Relaxed structures from a DFT study of these cases:
- C on O's site with added H near the interface of amorphous Al2O3 on amorphous InGa3Zn2O8
- C on O's site near the interface of amorphous Al2O3 on amorphous InGa3Zn2O8

They can include metastable forms and reference structures, such as a clean host or a free molecule. Learned potentials proposed many of the starting structures, and made any amorphous part.

A periodic cell (Al52CGa30HIn10O157Zn20, net moment 1 μB), relaxed in r2SCAN:
271
Lattice="11 0 0 0 11 0 0 0 25.3497" pbc="T T T"
Ga 8.393 3.85 0.173
O 7.883 9.377 0.226
O 0.335 9.884 0.247
In 2.571 3.913 0.439
Zn 7.589 0.352 0.69
Zn 3.648 0.655 0.709
O 5.641 7.196 0.72
Ga 9.63 9.077 0.87
Ga 5.595 5.243 1.01
Ga 3.508 7.351 1.046
O 8.98 5.414 1.071
O 5.859 3.202 1.236
O 3.737 5.469 1.169
In 10.999 6.173 1.175
O 1.556 7.699 1.187
O 9.098 2.725 1.482
Zn 0.04 2.862 1.609
O 0.469 0.98 1.687
O 3.076 2.294 1.694
O 3.402 10.025 1.711
Zn 1.538 9.674 1.843
O 9.06 10.526 2.095
O 6.349 0.394 2.198
O 0.845 4.478 2.269
O 9.9 7.769 2.255
Ga 6.078 2.129 2.681
Zn 8.312 6.324 2.679
O 6.063 5.529 2.847
O 3.989 7.763 2.869
Ga 10.402 0.352 3.048
Zn 8.884 3.482 3.183
O 7.349 7.919 3.194
In 7.362 9.966 3.381
Ga 2.91 2.018 3.482
Ga 5.683 7.292 3.503
O 0.482 9.834 3.534
Ga 3.912 9.79 3.465
O 1.018 6.768 3.937
Ga 10.761 8.104 3.857
O 7.361 2.471 3.981
O 4.715 2.583 3.957
Zn 4.824 4.653 4.01
Ga 1.29 4.851 4.018
O 2.964 0.325 4.09
O 8.97 5.117 4.1
O 10.036 1.776 4.166
O 5.521 9.651 4.348
Zn 2.868 7.141 4.527
O 1.751 2.924 4.551
O 3.098 5.192 4.674
O 8.581 10.619 4.959
O 3.091 8.94 5.122
Zn 1.697 10.327 5.102
Ga 8.358 1.442 5.203
O 5.207 7.142 5.343
O 10.056 8.092 5.521
O 6.036 4.364 5.631
Ga 5.552 2.544 5.676
Zn 10.948 2.762 5.669
O 0.512 4.708 5.75
In 8.141 4.722 5.952
Ga 4.846 8.912 6.047
O 6.743 1.29 6.306
Zn 10.81 6.42 6.346
O 9.032 2.738 6.432
In 2.461 4.045 6.51
In 8.853 9.358 6.634
O 0.572 10.428 6.611
O 4.084 2.655 6.815
Zn 5.4 5.914 6.8
O 4.598 10.584 6.979
O 6.812 9.059 7.109
O 9.132 6.039 7.205
O 1.032 2.569 7.422
O 1.254 7.195 7.374
Zn 1.521 0.702 7.637
Ga 6.362 10.863 7.637
Ga 0.742 8.885 7.671
O 3.486 5.345 7.774
O 4.228 8.141 7.851
O 7.38 4.233 8.034
O 8.435 0.084 8.104
In 8.022 2.219 8.331
O 10.01 8.959 8.438
Ga 4.345 1.985 8.496
C 6.433 5.211 8.464
Ga 3.803 9.914 8.586
Zn 2.676 6.995 8.732
O 6.064 1.422 8.817
Zn 9.204 5.143 8.848
O 3.065 0.756 8.861
O 1.994 9.487 8.856
In 6.035 7.93 8.957
Ga 0.313 2.749 9.147
Ga 4.678 4.893 9.163
H 6.899 5.781 9.274
O 9.575 3.291 9.421
O 5.516 9.956 9.508
O 0.115 0.876 9.561
Ga 9.469 10.92 9.74
O 4.199 3.252 9.833
O 1.453 4.007 9.884
Ga 9.437 8.008 9.92
O 4.519 6.538 10.072
O 7.663 7.66 10.128
O 9.875 6.266 10.308
Zn 1.756 10.987 10.276
O 8.188 1.099 10.537
Zn 6.264 0.432 10.616
O 1.798 7.046 10.613
Ga 2.789 3.331 11.003
O 9.821 9.528 11.009
In 0.561 5.47 11.224
O 2.918 9.819 11.273
O 2.251 1.658 11.5
In 9.104 2.626 11.69
Zn 7.847 6.349 11.704
Ga 4.369 6.415 11.903
Ga 2.093 8.337 11.906
O 5.223 1.079 12.108
O 10.885 3.608 12.084
O 8.099 4.477 12.117
O 3.426 4.707 12.099
O 6.053 6.902 12.435
Zn 3.599 0.152 12.486
O 10.204 1.04 12.831
Ga 0.984 1.424 12.857
Ga 9.817 9.15 12.874
O 3.407 7.54 13.017
O 8.491 7.847 12.993
O 0.575 8.368 13.051
O 0.613 5.679 13.329
Ga 6.131 1.885 13.45
O 1.931 10.979 13.528
O 7.977 2.131 13.63
Ga 6.733 8.247 13.563
O 5.941 3.699 13.707
Zn 4.067 4.13 13.79
Al 7.783 4.12 13.827
O 6.551 10.047 13.793
Al 0.12 4.075 13.861
O 1.333 2.766 14.009
Al 0.687 7.095 14.315
O 9.685 10.037 14.484
Ga 9.391 0.95 14.605
O 9.491 4.036 14.595
O 7.474 5.626 14.805
Al 3.725 7.537 14.862
O 4.18 5.729 15.012
O 5.758 7.63 15.111
O 3.404 9.328 15.139
O 5.49 1.369 15.155
Al 2.027 10.467 15.182
O 2.079 6.847 15.312
Al 6.457 10.85 15.332
O 10.331 7.294 15.383
O 3.283 3.442 15.52
Al 5.856 5.808 15.636
Al 8.765 6.507 15.739
Al 1.484 2.524 15.803
O 0.824 4.309 15.823
O 8.043 0.394 15.929
O 10.537 1.923 15.875
Al 2.517 5.156 15.852
O 2.311 0.97 16.047
Al 9.958 9.008 15.984
O 8.269 8.23 16.105
O 0.696 9.659 16.061
Al 4.792 2.718 16.188
Al 9.815 3.576 16.379
O 5.818 4.148 16.5
O 5.764 9.813 16.551
Al 6.611 8.224 16.763
Al 4.104 9.372 16.787
O 9.021 5.197 16.94
O 8.123 2.889 16.966
O 4.091 7.652 17.03
O 6.716 6.384 17.195
Al 7.346 4.442 17.375
Al 8.018 1.229 17.495
O 2.635 5.308 17.598
O 4.365 1.967 17.685
O 2.937 10.221 17.665
O 1.611 2.594 17.761
Al 1.192 9.637 17.79
Al 2.744 1.049 17.921
O 10.258 9.137 18.116
O 10.391 3.49 18.186
Al 2.921 6.976 18.155
O 1.471 7.972 18.25
O 6.6 0.628 18.347
Al 1.277 4.35 18.358
O 9.438 0.846 18.483
Al 10.998 1.83 18.536
O 6.931 8.548 18.488
O 0.969 0.239 18.581
O 0.207 5.744 18.591
Al 9.546 5.071 18.948
Al 7.332 6.846 18.95
Al 10.829 7.448 18.968
O 7.591 4.791 19.096
O 9.078 6.878 19.09
Al 5.206 1.567 19.226
Al 6.462 10.068 19.412
Al 9.552 10.283 19.35
O 4.794 9.363 19.627
O 3.456 0.954 19.688
O 3.548 6.804 19.774
O 6.051 2.911 20.137
O 2.002 4.253 20.06
O 6.044 6.446 20.105
O 0.569 1.923 20.247
O 8.062 10.125 20.23
Al 1.097 0.175 20.476
Al 6.235 4.702 20.535
O 5.781 0.462 20.63
Al 4.997 7.846 20.626
O 2.194 9.749 20.584
O 9.883 4.703 20.665
O 0.272 7.502 20.686
Al 3.875 10.479 20.681
Al 3.047 5.503 20.829
O 10.546 10.35 20.774
Al 1.436 3.035 21.237
O 4.468 4.603 21.396
Al 6.666 1.805 21.484
Al 0.147 5.821 21.536
Al 1.83 8.156 21.524
O 6.355 8.627 21.561
O 8.351 2.346 21.931
O 1.904 6.265 21.924
O 3.695 8.215 21.881
Al 7.719 9.592 21.89
O 7.284 4.878 22.032
Al 8.963 4.203 22.12
O 1.125 0.42 22.277
O 2.801 2.452 22.258
O 0.55 4.009 22.364
O 4.027 10.93 22.489
Al 10.74 10.181 22.587
Al 4.24 3.397 22.674
O 9.207 9.057 22.709
O 7.217 0.123 22.84
O 5.725 2.455 22.847
O 9.875 6.011 22.77
Al 2.604 0.827 23.048
O 0.939 8.838 23.026
Al 8.576 1.403 23.444
Al 6.67 5.766 23.45
O 5.104 6.402 23.404
Al 9.343 7.466 23.527
Al 4.313 7.92 23.481
Al 5.49 10.821 23.53
O 10.057 0.479 23.866
O 9.371 3.694 23.889
Al 0.137 3.957 24.035
O 7.675 7.119 24.033
O 5.494 9.152 24.126
O 4.137 3.488 24.435
O 2.225 0.526 24.703
O 3.006 8.018 24.653
O 7.604 1.94 24.84
Al 5.785 2.614 24.783
O 6.714 4.574 24.821
Al 1.187 8.378 24.764
O 5.219 0.871 24.921
O 0.651 2.584 25.019
O 1.012 5.158 24.963
O 10.382 7.698 24.95
Al 6.674 8.203 25.059
Al 0.508 0.739 25.189

A periodic cell (Al52CGa30HIn10O157Zn20, charge +1), relaxed in r2SCAN:
271
Lattice="11 0 0 0 11 0 0 0 25.3497" pbc="T T T"
Ga 8.372 3.86 0.205
O 7.88 9.37 0.233
O 0.315 9.895 0.298
In 2.544 3.903 0.412
Zn 7.565 0.319 0.672
Zn 3.631 0.622 0.673
O 5.584 7.217 0.701
Ga 5.578 5.267 0.929
Ga 9.611 9.085 0.907
Ga 3.497 7.346 1.04
O 8.965 5.422 1.124
O 5.819 3.177 1.207
O 3.715 5.445 1.217
In 10.982 6.184 1.195
O 1.549 7.704 1.219
O 3 2.264 1.635
O 9.017 2.768 1.577
Zn 10.956 2.878 1.647
O 0.417 0.999 1.758
O 3.355 10.046 1.753
Zn 1.493 9.668 1.902
O 6.287 0.301 2.147
O 9.021 10.536 2.14
O 0.798 4.482 2.29
O 9.865 7.772 2.29
Ga 6.039 2.041 2.594
Zn 8.289 6.334 2.721
O 6.042 5.515 2.768
O 3.982 7.773 2.871
Ga 10.339 0.375 3.121
Zn 8.706 3.583 3.242
O 7.293 7.938 3.152
Ga 2.792 1.942 3.403
In 7.317 9.968 3.415
Ga 5.665 7.237 3.479
Ga 3.906 9.817 3.493
O 0.408 9.819 3.588
Zn 4.673 4.496 3.651
O 4.617 2.453 3.807
O 7.271 2.395 3.933
O 0.922 6.739 3.943
Ga 10.672 8.093 3.918
Ga 1.261 4.825 4.03
O 2.875 0.294 4.126
O 9.985 1.793 4.28
O 8.768 5.157 4.253
Zn 2.748 7.178 4.366
O 5.484 9.727 4.424
O 1.754 2.936 4.518
O 3.115 5.233 4.633
O 8.558 10.63 4.982
O 3.063 8.893 5.143
Zn 1.642 10.271 5.133
Ga 8.278 1.468 5.222
O 5.781 4.288 5.357
O 5.355 7.191 5.351
Ga 5.451 2.477 5.513
O 9.997 8.04 5.597
Zn 10.703 2.877 5.794
O 0.505 4.68 5.766
In 7.827 4.883 6.101
Ga 4.792 8.868 6.069
O 6.623 1.227 6.182
Zn 4.689 5.662 6.212
O 8.794 2.822 6.488
In 2.371 3.838 6.469
Zn 10.773 6.361 6.454
O 0.527 10.366 6.646
O 4.037 2.543 6.747
In 8.937 9.452 6.686
O 4.589 10.514 7.038
O 6.919 9.111 7.266
O 0.943 2.484 7.421
O 9.226 5.831 7.371
O 1.272 7.165 7.404
Ga 6.381 10.893 7.503
O 3.427 5.27 7.646
Zn 1.491 0.62 7.704
Ga 0.759 8.841 7.719
O 4.276 8.085 7.892
C 6.619 5.018 8.035
O 8.581 0.2 8.073
H 6.929 6.077 8.163
Ga 4.396 1.95 8.438
In 8.053 2.293 8.469
O 10.039 8.967 8.493
Zn 2.72 6.951 8.719
Ga 3.829 9.89 8.665
O 6.104 1.331 8.758
O 3.085 0.777 8.873
Ga 4.853 4.93 8.868
O 2.012 9.512 8.861
O 7.387 4.252 9.005
Zn 9.173 5.146 9.122
In 6.041 7.977 9.094
Ga 0.405 2.717 9.212
O 9.701 3.228 9.53
O 0.191 0.839 9.607
O 4.367 3.327 9.676
O 5.433 9.894 9.706
Ga 9.514 10.931 9.734
O 1.586 3.977 9.846
O 4.673 6.413 9.999
O 7.753 7.418 10.007
Ga 9.485 7.98 9.957
Zn 1.824 0.008 10.337
O 10.072 6.314 10.399
O 8.211 1.096 10.537
Zn 6.293 0.417 10.62
O 1.999 6.992 10.628
Ga 2.991 3.325 10.905
O 9.77 9.535 11.011
In 0.729 5.426 11.248
O 2.959 9.815 11.291
O 2.359 1.704 11.481
In 9.173 2.628 11.709
Zn 7.84 6.308 11.715
Ga 4.391 6.383 11.836
Ga 2.153 8.326 11.921
O 5.254 1.121 12.086
O 10.988 3.587 12.091
O 8.186 4.474 12.133
O 3.496 4.679 12.07
O 6.062 6.955 12.356
Zn 3.659 0.155 12.507
O 10.271 1.059 12.816
Ga 1.05 1.499 12.825
O 8.492 7.859 12.949
Ga 9.834 9.141 12.873
O 3.457 7.507 13.001
O 0.603 8.361 13.018
O 0.681 5.679 13.336
Ga 6.17 1.907 13.44
O 1.967 0.022 13.502
Ga 6.74 8.263 13.536
O 8.019 2.128 13.618
O 5.985 3.72 13.681
Zn 4.098 4.131 13.796
Al 7.832 4.122 13.832
O 6.56 10.065 13.761
Al 0.176 4.086 13.884
O 1.394 2.785 14.026
Al 0.717 7.105 14.313
O 9.712 10.045 14.466
Ga 9.436 0.958 14.597
O 9.534 4.033 14.591
O 7.508 5.64 14.783
Al 3.757 7.537 14.85
O 4.208 5.731 15.007
O 5.521 1.384 15.136
O 5.779 7.634 15.081
O 3.417 9.335 15.107
Al 2.044 10.486 15.155
O 2.109 6.86 15.309
Al 6.485 10.861 15.311
O 10.346 7.308 15.36
O 3.317 3.453 15.528
Al 5.888 5.81 15.62
Al 8.782 6.522 15.741
Al 1.522 2.53 15.814
O 0.852 4.319 15.826
O 8.072 0.398 15.913
O 10.57 1.926 15.87
Al 2.547 5.167 15.858
O 2.342 0.972 16.044
Al 9.977 9.022 15.982
O 0.719 9.671 16.041
O 8.286 8.247 16.089
Al 4.822 2.722 16.188
Al 9.843 3.58 16.379
O 5.854 4.152 16.482
O 5.781 9.823 16.521
Al 6.626 8.236 16.746
Al 4.118 9.386 16.756
O 9.042 5.202 16.929
O 8.151 2.891 16.957
O 4.115 7.666 17.014
O 6.742 6.396 17.173
Al 7.373 4.443 17.368
Al 8.039 1.23 17.484
O 2.655 5.32 17.604
O 4.39 1.973 17.68
O 2.963 10.223 17.661
O 1.634 2.599 17.759
Al 1.214 9.647 17.774
Al 2.768 1.052 17.921
O 10.271 9.146 18.093
O 10.412 3.496 18.185
Al 2.944 6.993 18.15
O 1.487 7.982 18.24
O 6.617 0.634 18.337
Al 1.293 4.358 18.361
O 9.452 0.844 18.479
Al 0.014 1.831 18.53
O 6.936 8.56 18.471
O 0.989 0.243 18.575
O 0.221 5.752 18.591
Al 9.56 5.083 18.947
Al 7.343 6.86 18.937
Al 10.847 7.458 18.959
O 7.605 4.804 19.086
O 9.091 6.892 19.077
Al 5.225 1.577 19.224
Al 9.554 10.277 19.342
Al 6.472 10.082 19.395
O 4.815 9.372 19.648
O 3.48 0.962 19.682
O 3.555 6.816 19.776
O 6.064 2.928 20.133
O 1.996 4.258 20.071
O 6.057 6.46 20.095
O 0.572 1.924 20.242
O 8.063 10.106 20.227
Al 1.09 0.176 20.472
Al 6.245 4.718 20.524
O 5.807 0.479 20.632
Al 5.004 7.851 20.638
O 2.198 9.758 20.59
O 9.884 4.721 20.668
O 0.279 7.516 20.683
Al 3.874 10.489 20.676
Al 3.045 5.513 20.826
O 10.544 10.345 20.769
Al 1.417 3.042 21.245
O 4.472 4.617 21.39
Al 6.675 1.831 21.48
Al 0.141 5.841 21.535
Al 1.83 8.164 21.532
O 6.355 8.607 21.604
O 1.897 6.263 21.929
O 3.691 8.209 21.891
Al 7.719 9.585 21.89
O 8.358 2.352 21.957
O 7.29 4.887 22.029
Al 8.975 4.214 22.133
O 1.108 0.428 22.273
O 2.789 2.462 22.265
O 0.513 3.991 22.383
O 4.015 10.939 22.481
Al 10.736 10.187 22.588
Al 4.234 3.407 22.662
O 9.207 9.063 22.718
O 5.723 2.466 22.846
O 9.878 6.031 22.777
O 7.219 0.113 22.853
Al 2.586 0.83 23.045
O 0.933 8.847 23.044
Al 6.674 5.778 23.437
O 5.098 6.397 23.433
Al 8.56 1.379 23.454
Al 9.341 7.478 23.544
Al 4.302 7.916 23.492
Al 5.482 10.817 23.508
O 10.05 0.477 23.889
O 9.344 3.741 23.927
Al 0.109 3.965 24.057
O 7.672 7.122 24.051
O 5.472 9.16 24.136
O 4.131 3.511 24.425
O 2.185 0.53 24.701
O 2.987 8.013 24.664
Al 5.769 2.603 24.766
O 6.71 4.59 24.824
Al 1.171 8.393 24.784
O 5.196 0.868 24.898
O 7.6 1.931 24.857
O 0.998 5.165 24.979
O 10.373 7.708 24.979
O 0.595 2.594 25.066
Al 6.657 8.212 25.057
Al 0.479 0.748 25.228

A periodic cell (Al52CGa30HIn10O157Zn20, charge +1), relaxed in r2SCAN:
271
Lattice="11 0 0 0 11 0 0 0 25.3497" pbc="T T T"
Ga 8.371 3.834 0.194
O 7.874 9.346 0.233
O 0.292 9.875 0.278
In 2.54 3.896 0.429
Zn 7.579 0.307 0.685
Zn 3.613 0.638 0.673
O 5.65 7.187 0.78
Ga 9.601 9.054 0.911
Ga 5.567 5.227 0.973
Ga 3.437 7.328 1.034
O 8.951 5.396 1.119
O 5.819 3.169 1.221
O 3.709 5.458 1.167
In 10.971 6.153 1.19
O 1.511 7.689 1.194
O 9.043 2.732 1.541
O 0.412 0.958 1.743
O 3.025 2.272 1.667
Zn 10.986 2.844 1.657
O 3.312 10.06 1.726
Zn 1.462 9.658 1.891
O 9.005 10.512 2.128
O 6.292 0.303 2.155
O 0.818 4.458 2.29
O 9.87 7.739 2.308
Ga 6.034 2.038 2.613
Zn 8.292 6.349 2.7
O 6.029 5.485 2.826
O 3.929 7.794 2.828
Ga 10.332 0.332 3.11
Zn 8.753 3.547 3.203
O 7.287 7.919 3.229
Ga 2.831 1.965 3.439
Ga 5.618 7.255 3.373
In 7.302 9.959 3.434
Ga 3.845 9.817 3.46
O 0.385 9.778 3.586
O 7.311 2.369 3.923
O 4.666 2.458 3.889
Zn 4.819 4.513 3.928
O 1.025 6.729 3.934
Ga 10.719 8.018 3.94
Ga 1.317 4.822 4.025
O 2.841 0.301 4.115
O 10.035 1.79 4.244
O 8.896 5.143 4.168
O 5.433 9.761 4.391
O 1.752 2.907 4.55
Zn 2.871 7.116 4.485
O 3.145 5.149 4.669
O 8.642 10.617 4.933
O 2.979 8.934 5.115
Zn 1.58 10.315 5.127
Ga 8.344 1.449 5.18
O 5.077 7.215 5.218
Ga 5.532 2.392 5.58
O 5.991 4.186 5.576
O 10.004 7.924 5.616
Zn 10.873 2.841 5.732
O 0.618 4.688 5.787
In 8.043 4.918 6.03
Ga 4.683 8.927 6.006
O 6.74 1.168 6.246
O 8.87 2.806 6.437
In 2.529 3.935 6.473
Zn 5.252 5.848 6.501
Zn 10.867 6.327 6.537
O 0.453 10.314 6.649
In 9.071 9.502 6.675
O 4.086 2.515 6.765
O 4.583 10.552 7.001
O 7.024 9.131 7.173
O 0.999 2.477 7.434
O 1.418 7.122 7.404
O 9.506 5.399 7.465
Ga 6.353 10.815 7.577
O 3.76 5.21 7.735
C 6.809 5.947 7.735
Ga 0.815 8.775 7.724
Zn 1.456 0.585 7.755
H 7.722 6.536 7.818
O 4.211 8.166 7.885
O 8.739 0.161 8.161
In 8.099 2.2 8.313
O 10.083 8.735 8.422
Ga 4.439 1.981 8.469
O 6.906 4.77 8.72
Zn 2.864 6.861 8.712
Ga 3.833 9.917 8.655
O 6.182 1.407 8.756
O 1.963 9.688 8.796
O 3.158 0.806 8.923
In 6.138 7.902 8.872
Ga 5.05 4.905 9.101
Ga 0.324 2.799 9.152
Zn 9.03 5.152 9.256
O 9.542 3.231 9.498
O 5.586 9.945 9.49
O 0.194 0.951 9.688
O 4.432 3.304 9.776
O 1.553 4.004 9.832
Ga 9.549 0.012 9.866
Ga 9.488 8.009 9.985
O 4.722 6.437 10.05
O 7.736 7.589 10.14
Zn 1.868 0.101 10.351
O 9.986 6.31 10.486
Zn 6.321 0.389 10.615
O 8.2 1.084 10.617
O 1.977 7.033 10.582
Ga 2.958 3.353 10.904
O 9.882 9.557 11.014
In 0.723 5.47 11.236
O 3.008 9.823 11.228
O 2.383 1.732 11.522
In 9.155 2.63 11.735
Zn 7.873 6.369 11.748
Ga 4.432 6.406 11.885
Ga 2.17 8.35 11.889
O 5.279 1.078 12.081
O 10.956 3.62 12.061
O 8.132 4.479 12.096
O 3.481 4.713 12.064
Zn 3.679 0.137 12.51
O 6.09 6.923 12.451
O 10.273 1.06 12.822
Ga 1.055 1.482 12.835
Ga 9.869 9.163 12.887
O 3.463 7.542 12.995
O 8.522 7.89 12.992
O 0.631 8.374 13.011
O 0.689 5.69 13.325
Ga 6.169 1.892 13.436
O 1.98 10.998 13.486
O 8.015 2.139 13.628
Ga 6.763 8.277 13.573
O 5.968 3.707 13.662
Zn 4.088 4.136 13.783
Al 7.807 4.136 13.815
O 6.562 10.075 13.782
Al 0.163 4.1 13.862
O 1.373 2.792 14.013
Al 0.726 7.116 14.304
O 9.725 10.06 14.482
Ga 9.43 0.964 14.609
O 9.522 4.054 14.569
O 7.498 5.646 14.78
Al 3.761 7.55 14.855
O 4.208 5.74 14.992
O 5.512 1.388 15.135
O 5.78 7.648 15.106
O 3.434 9.346 15.111
Al 2.053 10.484 15.155
O 2.113 6.869 15.303
Al 6.478 10.869 15.33
O 10.354 7.314 15.351
O 3.308 3.461 15.514
Al 5.882 5.822 15.623
Al 8.789 6.523 15.723
Al 1.508 2.541 15.805
O 0.842 4.329 15.81
Al 2.54 5.174 15.849
O 8.067 0.408 15.921
O 10.561 1.942 15.862
O 2.33 0.983 16.027
Al 9.983 9.022 15.994
O 0.73 9.665 16.037
O 8.289 8.244 16.088
Al 4.812 2.731 16.181
Al 9.836 3.594 16.369
O 5.847 4.159 16.473
O 5.785 9.827 16.541
Al 6.634 8.237 16.757
Al 4.123 9.386 16.769
O 9.039 5.21 16.92
O 8.145 2.901 16.951
O 4.101 7.666 17.015
O 6.735 6.395 17.18
Al 7.367 4.455 17.364
Al 8.033 1.244 17.489
O 2.647 5.32 17.594
O 2.958 10.233 17.65
O 4.382 1.979 17.672
O 1.627 2.604 17.75
Al 1.215 9.649 17.771
Al 2.76 1.06 17.913
O 10.263 9.149 18.079
O 10.406 3.499 18.177
Al 2.934 6.991 18.15
O 1.481 7.985 18.24
O 6.612 0.643 18.339
Al 1.291 4.359 18.362
O 9.448 0.849 18.476
Al 0.008 1.835 18.529
O 6.941 8.558 18.481
O 0.984 0.245 18.567
O 0.218 5.752 18.588
Al 9.558 5.08 18.948
Al 7.341 6.854 18.945
Al 10.843 7.456 18.96
O 7.603 4.804 19.085
O 9.09 6.889 19.08
Al 5.215 1.582 19.219
Al 9.546 10.279 19.337
Al 6.466 10.083 19.399
O 4.805 9.37 19.636
O 3.471 0.965 19.674
O 3.548 6.809 19.773
O 6.052 2.927 20.133
O 1.997 4.254 20.067
O 6.05 6.455 20.099
O 0.57 1.922 20.238
O 8.058 10.118 20.228
Al 1.09 0.171 20.467
Al 6.236 4.714 20.532
O 5.788 0.476 20.625
Al 4.995 7.85 20.632
O 2.202 9.755 20.586
O 9.883 4.709 20.665
O 0.277 7.51 20.68
Al 3.878 10.496 20.672
Al 3.041 5.51 20.831
O 10.545 10.335 20.757
Al 1.418 3.036 21.242
O 4.466 4.618 21.405
Al 6.661 1.824 21.482
Al 0.138 5.832 21.537
Al 1.826 8.159 21.53
O 6.343 8.615 21.593
O 1.891 6.259 21.93
O 3.688 8.192 21.891
Al 7.711 9.583 21.889
O 8.345 2.343 21.95
O 7.28 4.881 22.033
Al 8.967 4.211 22.131
O 1.105 0.419 22.266
O 2.788 2.45 22.258
O 0.518 3.988 22.381
O 4.014 10.926 22.484
Al 10.728 10.179 22.58
Al 4.225 3.399 22.671
O 9.199 9.053 22.708
O 5.716 2.464 22.847
O 9.864 6.02 22.767
O 7.204 0.105 22.851
Al 2.582 0.819 23.043
O 0.923 8.837 23.036
Al 8.55 1.373 23.449
Al 6.661 5.755 23.454
O 5.092 6.391 23.475
Al 9.326 7.466 23.536
Al 4.292 7.907 23.495
Al 5.475 10.797 23.525
O 10.041 0.469 23.873
O 9.345 3.72 23.916
O 7.663 7.104 24.043
Al 0.111 3.94 24.054
O 5.468 9.137 24.152
O 4.118 3.486 24.433
O 2.175 0.517 24.695
O 2.974 8.011 24.661
Al 5.765 2.595 24.771
O 6.7 4.56 24.83
Al 1.148 8.379 24.776
O 5.187 0.86 24.902
O 7.592 1.916 24.855
O 0.989 5.146 24.976
O 10.352 7.685 24.974
O 0.599 2.573 25.064
Al 6.655 8.181 25.069
Al 0.468 0.727 25.218
